With r2SCAN meta-GGA, we obtain for an O atom (of a hydroxyl; neighbours Ga at 1.95 Å (which has 5 O), Zn at 2.03 Å (5 O), In at 2.26 Å (5 O); H at 1.009 Å; 1.01 Å from the defect) at an O vacancy holding two H (charge +2; as one H on metal and a hydroxyl; the missing O was bonded to 2 In, 1 Ga and 1 Zn; nearest metals Ga at 2.0 Å, In at 2.2 Å, Zn at 2.5 Å, In at 2.5 Å and Zn at 3.2 Å) in amorphous InGaZnO4 (remark: not checked against measurements; a learned potential made the glass; without the cell's charged background, about 0.2 eV higher per unit of positive charge; with the core hole its sign may differ) an initial-state O 1s core-level binding energy shift relative to the O average in the defect-free film of 0.67 eV and an initial-state contribution to the O 1s binding energy shift, referenced to the same atom with no defect present of 1.40 eV.